formula  case  functional  remark  0 K dissociation energy [eV]
gas-phase dissociation Zn(SMe)⁺ → Zn + SMe⁺ (rearranged)  -  ωB97M-V//ωB97X-D3(BJ)  not checked against measurements  1.00
gas-phase dissociation La(NH2)(NEtMe)2⁻ → La(NEtMe)2⁻ + NH2  -  ωB97M-V//ωB97X-D3(BJ)  not checked against measurements  3.72
gas-phase dissociation Pd(OH)(Me-amd)⁺ → Pd(OH) + Me-amd⁺ (rearranged)  Me-amd: N,N'-dimethylacetamidinato  ωB97M-V//ωB97X-D3(BJ)  not checked against measurements  3.17
gas-phase dissociation V(NtBu)I3⁻ → VI3⁻ + NtBu  -  ωB97M-V//ωB97X-D3(BJ)  not checked against measurements; far from the other functionals; the double hybrid and the other functionals disagree  3.42
gas-phase dissociation SbMe2(OSiMe3)⁻ → SbMe2 + OSiMe3⁻  -  ωB97M-V//ωB97X-D3(BJ)  not checked against measurements; the ion is at best metastable  0.78
gas-phase dissociation S(OEt)2⁻ → S(OEt)⁻ + OEt  -  ωB97M-V//ωB97X-D3(BJ)  not checked against measurements; a structure keeps a stray imaginary mode  1.06
gas-phase dissociation TaO(OH)(OtBu)2⁺ → TaO(OtBu)2 + OH⁺  -  ωB97M-V//ωB97X-D3(BJ)  not checked against measurements  9.28
gas-phase dissociation TeCl(OtBu)⁻ → Te(OtBu)⁻ + Cl  -  ωB97M-V//ωB97X-D3(BJ)  not checked against measurements  2.84
gas-phase dissociation Nb(NMe2)⁺ → Nb + NMe2⁺ (rearranged)  -  ωB97M-V//ωB97X-D3(BJ)  not checked against measurements  3.15
gas-phase dissociation Al(NMe2)2⁺ → Al(NMe2) + NMe2⁺ (rearranged)  -  ωB97M-V//ωB97X-D3(BJ)  not checked against measurements  1.41
gas-phase dissociation MnCp(C2H4)(CO)2⁺ → Mn(C2H4)(CO)2⁺ + Cp  -  ωB97M-V//ωB97X-D3(BJ)  not checked against measurements; the double hybrid and the other functionals disagree  3.01
gas-phase dissociation CoCp(CO)(py)⁺ → CoCp(CO) + pyridine⁺  py: pyridine  ωB97M-V//ωB97X-D3(BJ)  not checked against measurements  4.26
gas-phase dissociation NbCl5(OMe2)⁻ → NbCl4(OMe2) + Cl⁻  -  ωB97M-V//ωB97X-D3(BJ)  not checked against measurements  2.27
gas-phase dissociation PtCp2⁺ → PtCp⁺ + Cp  -  ωB97M-V//ωB97X-D3(BJ)  not checked against measurements; a ground state's spin is unsure  4.53
gas-phase dissociation InCl(NMe2)2⁺ → InCl(NMe2) + NMe2⁺ (rearranged)  -  ωB97M-V//ωB97X-D3(BJ)  not checked against measurements  0.41
gas-phase dissociation Ti(OMe)4(SMe2)⁻ → Ti(OMe)3(SMe2) + OCH3⁻  -  ωB97M-V//ωB97X-D3(BJ)  not checked against measurements  2.91
gas-phase dissociation Sb(tBu)Cl2⁺ → SbCl2⁺ + tBu  -  ωB97M-V//ωB97X-D3(BJ)  not checked against measurements  2.13
gas-phase dissociation SiEt(NMe2)⁺ → SiEt + NMe2⁺ (rearranged)  -  ωB97M-V//ωB97X-D3(BJ)  not checked against measurements  2.30
gas-phase dissociation Mg(OH)(acac)⁻ → Mg(acac) + OH⁻  acac: acetylacetonato  ωB97M-V//ωB97X-D3(BJ)  not checked against measurements  3.51
gas-phase dissociation LaCp2(SH)⁺ → LaCp2⁺ + SH  -  ωB97M-V//ωB97X-D3(BJ)  not checked against measurements  0.86
the gas-phase dissociation Cr(CO)4(PH3)⁺ → Cr(CO)3(PH3)⁺ + CO  -  ωB97M-V//ωB97X-D3(BJ)  not checked against measurements; far from the other functionals; the double hybrid and the other functionals disagree; a ground state's spin is unsure  0.47
the gas-phase dissociation Sb(tBu)Cl2⁺ → Sb(tBu)Cl + Cl⁺  -  ωB97M-V//ωB97X-D3(BJ)  not checked against measurements  8.04
NO⁻ + Fe(NO) fragmentation channel of gas-phase Fe(NO)₂⁻  -  ωB97M-V//ωB97X-D3(BJ)  not checked against measurements; spin-contaminated; a ground state's spin is unsure  4.02
gas-phase dissociation BCl2(iPr-amd)⁻ → BCl2⁻ + iPr-amd  iPr-amd: N,N'-diisopropylacetamidinato  ωB97M-V//ωB97X-D3(BJ)  not checked against measurements  4.18
gas-phase dissociation Ge(hmds)2⁻ → Ge(hmds)⁻ + hmds  hmds: bis(trimethylsilyl)amido  ωB97M-V//ωB97X-D3(BJ)  not checked against measurements  3.64
gas-phase dissociation Mo(NtBu)(NMe2)⁺ → Mo(NtBu) + NMe2⁺ (rearranged)  -  ωB97M-V//ωB97X-D3(BJ)  not checked against measurements; a ground state's spin is unsure  2.91
gas-phase dissociation Zr(OMe)3(OSiMe3)⁺ → Zr(OMe)3⁺ + OSiMe3  -  ωB97M-V//ωB97X-D3(BJ)  not checked against measurements  2.77
gas-phase dissociation MnCp(CO)2(PF3)⁺ → MnCp(CO)(PF3)⁺ + CO  -  ωB97M-V//ωB97X-D3(BJ)  not checked against measurements; far from the other functionals; the double hybrid and the other functionals disagree; a ground state's spin is unsure  1.08
gas-phase dissociation Co(NH2)(cod)⁻ → Co(cod) + NH2⁻  cod: 1,5-cyclooctadiene  ωB97M-V//ωB97X-D3(BJ)  not checked against measurements; spin-contaminated  3.06
gas-phase dissociation Ru(NH2)(hfac)(CO)2⁻ → Ru(NH2)(hfac)(CO)⁻ + CO  hfac: hexafluoroacetylacetonato  ωB97M-V//ωB97X-D3(BJ)  not checked against measurements  1.05
gas-phase dissociation GaCl2(iPr-amd)⁺ → GaCl(iPr-amd)⁺ + Cl  iPr-amd: N,N'-diisopropylacetamidinato  ωB97M-V//ωB97X-D3(BJ)  not checked against measurements  2.43
gas-phase dissociation Ni(vtms)(CO)3⁻ (rearranged) → Ni(CO)3⁻ + SiMe3(vinyl)  vtms: vinyltrimethylsilane  ωB97M-V//ωB97X-D3(BJ)  not checked against measurements; the double hybrid and the other functionals disagree  -0.04